UBi2O6 (No. 164) by HSE06 (remark: doubtful: it includes the strain energy of another functional's geometry) → ΔEf -2.09 eV/atom
HfPt6Ag (Cmmm), Cmmm order by MACE-MPA-0 (machine-learned potential) → ΔEf -0.55 eV/atom